Calculated properties

| Crystal | Space group | System | Method | Calculated band-gap energy [eV] | experimental value |
|---|---|---|---|---|---|
| ScB12 | Fm-3m | (001) surface, 11.1 Å film | PW91 | 0.00 | bulk ScB12 (phase not stated): band gap = 0 eV (a metal, no gap) |